DFT results

- ScAg5Zn6 (Immm, #71): r2SCAN mean Bader basin volume (Sc) 11.4 Å³, mean Bader basin volume (Ag) 18.5 Å³, mean Bader basin volume (Zn) 14.8 Å³
- YPd5Ga2 (I4/mmm, #139): r2SCAN mean Bader basin volume (Y) 13.6 Å³, mean Bader basin volume (Pd) 18.1 Å³, mean Bader basin volume (Ga) 11.4 Å³
- BaPt2In2 (I4/mmm, #139): r2SCAN mean Bader basin volume (Ba) 26.7 Å³, mean Bader basin volume (Pt) 27.7 Å³, mean Bader basin volume (In) 22.1 Å³
- C14H18Cl2N2O2Ti (Cc, #9): r2SCAN+rVV10 mean Bader basin volume (N) 12.6 Å³, mean Bader basin volume (H) 6.5 Å³, mean Bader basin volume (Ti) 7.7 Å³, mean Bader basin volume (C) 10.4 Å³, mean Bader basin volume (O) 14.3 Å³, mean Bader basin volume (Cl) 32.1 Å³
- CaFe4O6 (Cmcm, #63): r2SCAN+U mean Bader basin volume (Ca) 10.9 Å³, mean Bader basin volume (Fe) 8.4 Å³, mean Bader basin volume (O) 12.0 Å³
- Zr2Pd3Pt4 (C2/m): r2SCAN mean Bader basin volume (Zr) 11.9 Å³, mean Bader basin volume (Pd) 15.9 Å³, mean Bader basin volume (Pt) 18.5 Å³
- KAgCeCl6 (P-31c, #163): r2SCAN+rVV10 mean Bader basin volume (K) 21.4 Å³, mean Bader basin volume (Ag) 19.0 Å³, mean Bader basin volume (Ce) 17.7 Å³, mean Bader basin volume (Cl) 34.5 Å³
- CuAuBr4 (C2/c): r2SCAN+rVV10 mean Bader basin volume (Cu) 13.7 Å³, mean Bader basin volume (Au) 21.5 Å³, mean Bader basin volume (Br) 32.2 Å³